First-principles data

1. cyclo[CHCHCHCHCHCHCHCH] on the Al/Cu-terminated η2-CuAl(001) surface (b < c < a setting): r2SCAN+rVV10//rev-vdW-DF2 (remark: the same calculation in rev-vdW-DF2 missed its lab check on binding energies) harmonic Gibbs free energy of adsorption at 10 Pa and 200 °C -1.32 eV, harmonic Gibbs free energy of adsorption at 10 Pa and 300 °C -1.05 eV, harmonic Gibbs free energy of adsorption at 10 Pa and 400 °C -0.77 eV
2. gas-phase reaction W(CH₃O)Cl₄ + CH₃OH → W(CH₃O)₂Cl₃ + HCl: transition-state theory with Eckart tunneling on r2SCAN-D4//ωB97X-D3(BJ) (remark: the same calculation in ωB97M-V missed its lab check on rates; overstated, as the saddle lies below the reactants; strong spin-orbit coupling is left out) common logarithm of the high-pressure limiting rate coefficient in cm³ molecule⁻¹ s⁻¹ at 100 °C -11.1, common logarithm of the high-pressure limiting rate coefficient in cm³ molecule⁻¹ s⁻¹ at 200 °C -11.9, common logarithm of the high-pressure limiting rate coefficient in cm³ molecule⁻¹ s⁻¹ at 300 °C -12.3, common logarithm of the high-pressure limiting rate coefficient in cm³ molecule⁻¹ s⁻¹ at 400 °C -12.6
3. vdW bilayer of GaS with zero twist angle and AbbA BccB stacking, P = 1 GPa along the layer normal, ABC notation starting at the bottom, uppercase for anion sites: HSE06-D3(BJ) on r2SCAN+rVV10 geometries (remark: not checked against measurements) ΔV (top vacuum − bottom vacuum) -11.2 mV
4. the gas-phase protolysis BBr3 + CH3SH → BBr2SCH3 + HBr: ωB97M-V//ωB97X-D3(BJ) transmission coefficient κ (Eckart tunneling, highest TS, 100 °C) 1.9, transmission coefficient κ (Eckart tunneling, highest TS, 200 °C) 1.5, transmission coefficient κ (Eckart tunneling, highest TS, 300 °C) 1.3, transmission coefficient κ (Eckart tunneling, highest TS, 400 °C) 1.2
5. alpha-quartz SiO2 (space group P3221), Mg on Si's site next to S on O's site, in its lowest form at each charge: HSE06 (remark: the supercell may bias an open shell's anisotropy; not checked against measurements) formation energy shift per percent of tensile biaxial (001) strain, q = -1, at EF = EV -123 meV/%, strain derivative of the defect formation energy for uniaxial stress along [100] (tensile strain positive), charge state -1, EF at the VBM, minimum over defect orientations -98 meV/%, maximum strain derivative of the defect formation energy over orientations, uniaxial tension along [100], charge state -1, Fermi level at the VBM 3 meV/%
6. wurtzite zinc oxide (space group P6₃mc, No. 186), defect pair of a Zn vacancy and Sn substituting for Zn, global-minimum configuration found for each charge state: HSE06 (remark: not checked against measurements) donor level (0/+1) above Ev 0.52 eV
7. diamond cubic silicon, defect pair of an O interstitial and a F interstitial, M_tot = 1 μ_B at q = 0, M_tot = 0 μ_B at q = -1, metastable state at q = 0: DD-r2SCAN (remark: one charge is never the lowest (negative U); such values missed their lab check) ħΩ (charge 0, 0/-1 configuration coordinate) 26 meV, Franck–Condon relaxation energy in charge state -1 after a vertical transition from charge state 0 0.46 eV, Huang–Rhys factor in charge state -1, starting from the geometry of charge state 0 12, ħΩ (charge -1, 0/-1 configuration coordinate) 37 meV, FWHM at 0 K of the luminescence from electron capture by a centre of charge 0 0.26 eV
8. pristine titanium (0001) substrate, C atom (in CO; bonded to O, and to 3 Ti of the surface) of the adsorbed product of the step CoCp(CO)2 → Co(C5H5)(CO)* + CO*, areal coverage of 0.84 per square nanometer: r2SCAN ΔSCF on r2SCAN+rVV10 geometries (remark: not checked against measurements; the product may have lower forms) vacuum-referenced C 1s binding-energy shift ΔEb (adsorbate-free work function φ added) from C attached to O and Co in gaseous (η⁵-C₅H₅)Co(CO)₂ -4.69 eV, initial-state part of the C 1s shift (relative to C bonded to O and Co in gaseous CoCp(CO)2, after adding the adsorbate-free surface's work function) -0.99 eV, final-state (screening) part of the C 1s shift (relative to C bonded to O and Co in gaseous CoCp(CO)2, after adding the adsorbate-free surface's work function) -3.70 eV